First-principles data

With HSE, we obtain for V_O in a-Ga-Zn-O (Ga:Zn = 2:1) (32 sampled sites that can trap electrons, Fermi level at the conduction band minimum) (remark: a learned potential made the glass; not checked against measurements) a site fraction with stable q = +2 of 9 %.